r²SCAN gives Pb incorporated on the Sn sublattice (Pb(Sn)) (next to 3 Ge and 1 Sn) in Ge3 Sn2 (space group #8) (1 out of 12) a lattice parameter a of 7.379 angstrom, a unit-cell edge length b of 21.51 angstrom, a c lattice constant of 4.261 angstrom, an average bond length at the dopant site (4 nearest neighbors) of 2.743 angstrom and a change in average atomic volume of 0.618 %.
HSE gives Ca incorporated on the Sr sublattice (Ca(Sr)) (site 2 of 2) in Cu1 Si1 Sr2 (space group #160) (1 out of 26) an energy of substitution of 0.0 eV.
HSE gives the (11-20) surface of Rh2Zn4GeSi (space group P-6m2) (4.1 Å film) (remark: doubtful: it includes the strain energy of another functional's geometry) a specific surface energy of 1.4 J/m2.
GGA-PBEsol predicts that a neutral Sn interstitial in Sc3SnN2 (space group P63/mmc) (36-atom cell, from the pure elements) has a defect formation energy of 5.7 eV.
HSE gives a neutral Sb monovacancy (V(Sb)) in Th3P4-type Th3Sb4 (Sb-rich environment, 28 atoms per supercell) (remark: doubtful: it includes the strain energy of another functional's geometry) a defect formation energy of 3.0 eV.
LDA predicts that a neutral Te monovacancy (V(Te)) in Ag1 Ni1 Te2 (space group #166) (relative to the pure elements, supercell of 28 atoms) (remark: doubtful: it includes the strain energy of another functional's geometry) has a defect formation energy of 1.7 eV.
r²SCAN gives In incorporated on the Sn sublattice (In(Sn)) in P1 Pd5 Sn1 (space group #123) (1 out of 4) a DOS within ~0.4 eV of EF of 0.345 states/eV per atom.
GGA-PBEsol gives a Rh2 Y1 Zn4(100) slab (space group #136) (film 14.7 angstroms in thickness) an E_vac − EF of 4.2 eV.
HSE gives Fe incorporated on the Ni sublattice (Fe(Ni)) (site 1 of 3) in Co1 Ni7 (space group #187) (1 out of 21) (remark: doubtful: it includes the strain energy of another functional's geometry) an energy of substitution of -2.1 eV.
OFR2 predicts that a neutral B vacancy (site 5 of 6) in B3P2Sb (space group P3m1) (48-atom cell, from the pure elements) (remark: doubtful: it includes the strain energy of another functional's geometry) has a defect formation energy of 3.1 eV.
r²SCAN gives HfTi2MoN4 (space group P2/m) an E_form of -1.5 eV/atom.
MS2 gives C1 Ge1 Si2 (space group #26) a DOS within ~0.4 eV of EF of 0.075 states/eV per atom.